Simulation summary

calcium tellurite in P2₁, no. 4
functional: r2SCAN+rVV10
modulus of rigidity (G): 22 GPa
Young's modulus E: 55 GPa

YCrGeO₅ in Pbam, no. 55
functional: r2SCAN+U
bulk modulus K: 186 GPa